Calculated properties

formula	symmetry	case	theory	formation energy [eV]
BaAl2C2	P-3m1	neutral Al vacancy, Al-rich	DFT (r2SCAN)	3.68
Li4HfZrO6	C2	neutral O vacancy, O-rich	hybrid DFT (HSE06)	6.84
hexagonal K2Ni2Si2O7	P63/mcm	Vac_O^× center, oxygen chemical potential at its upper limit	r2SCAN+U	6.09
triclinic Ag8Ru8O27	P1	Vac_O^× center, oxygen chemical potential at its upper limit	DFT (r2SCAN)	0.86
hexagonal B11C12N9	P-6m2	Vac_N^× center, nitrogen chemical potential at its upper limit	DFT (r2SCAN)	6.36
trigonal Li18Zr9AsN17	P3m1	Vac_N^× center, nitrogen chemical potential at its upper limit	DFT (r2SCAN)	3.96
trigonal Li2Mg2Hf3N6	P3m1	Vac_N^× center, nitrogen chemical potential at its upper limit	DFT (r2SCAN)	2.03
rhombohedral ScZr2N2	R-3m	Vac_N^× center, nitrogen chemical potential at its upper limit	DFT (r2SCAN)	4.18
Ca6Bi2S9	C2/c	neutral S vacancy, S-rich	DFT (r2SCAN)	3.24
tetragonal Ag4PbCd2SnS8	P-4	Vac_Ag^× center, silver chemical potential at its upper limit	r2SCAN+rVV10	0.97
rhombohedral NaCaLa4Pt6As6	R-3	Vac_La^× center, lanthanum chemical potential at its upper limit	DFT (r2SCAN)	5.70
tetragonal MnZr4N5	I4/m	Vac_N^× center, nitrogen chemical potential at its upper limit	DFT (r2SCAN)	3.23